Computed values

Calculations on YZrGa (space group P63/mmc) with r2SCAN meta-GGA yield a shear modulus of 37 GPa and a Young's modulus of 96 GPa.
With MS2, we obtain for TiWTc2 (space group Fm-3m, #225) a volume of 15 Å³ per atom.
Calculations on ZnAuB4C16N16 (space group C2/m) with r²SCAN+rVV10 yield a theoretical band gap of 1.4 eV.
Calculations on Hf2V2C3 (space group C2/m, #12) with r2SCAN meta-GGA yield an elongation of the equilibrium shape of 1.06, a flatness of the equilibrium shape of 1.03, a share of the equilibrium shape on its main form of face of 64 %, a mean surface energy of the equilibrium shape of 2.229 J/m², a formation energy of a 5 nm particle of -0.599 eV per atom and a sphericity of the equilibrium shape of 0.84.
Calculations on Ti3Al (space group P63/mmc, #194) with r²SCAN+rVV10 yield a net moment of 0.0 μB per atom.
Calculations on Ta40Ge24C (space group Imm2) (no spin) with r2SCAN meta-GGA yield a density of 14.01 g/cm³, a cohesive energy of 6.81 eV/atom and a states at Fermi level of 0.423 per eV per atom.
With r2SCAN meta-GGA, we obtain for the (10-1) surface plane of AgCd15Be8O24 (space group P1, #1) a surface energy of 1.0 J/m².
Calculations on Y6FeSb2 (space group P-62m, #189) with r2SCAN meta-GGA yield a mean energy of a set of vacancies of 1.44 eV.